First-principles data

crystal  symmetry  system  functional  remark  result
6H-BaRuO3  P63/mmc  F substituting for O (site 1 of 2), 1 in 18  optB88-vdW  -  density of states within about 0.4 eV of the Fermi level 0.657 states/eV per atom
BeSiSb₂(110) surface  I-42d  film thickness 12.3 Å  DFT-HSE06  -  calculated band gap 0.57 eV
Hf₂ZrW₃C₆  C2/m  neutral Zr(Hf), pure-element reservoirs, 24-atom supercell  r²SCAN-L  doubtful: it includes the strain energy of another functional's geometry  formation energy 0.18 eV
Ti₂NbAl₅(100) surface  I4/mmm  film thickness 7.8 Å  DFT-r2SCAN  -  mean distance to the nearest neighbour 2.738 Å; distance between the film's outermost nuclei 6.002 Å; shortest distance between two atoms 2.667 Å
Hg₂MgBe₂Se₃Te₂  Cm  -  rSCAN  -  hole mass (harmonic mean over directions) 0.462 m_e; median energy of the optical transitions 4.794 eV
AgAlS2  P3m1  Sb substituting for Ag, 1 in 9  DFT-r2SCAN  -  net spin moment of the cell 2 μB; largest spin moment on one atom 0.394 μB
TlCdSbCl₆(11-20) surface  P312  film thickness 6.8 Å  DFT-PBEsol  -  electron affinity 3.53 eV
epsilon-dititanium nitride  -  neutral Va(N), 24 atoms per supercell  DFT-r2SCAN  -  mean outward shift of the defect site's first shell of neighbours 0.028 Å; largest shift of a host atom 0.066 Å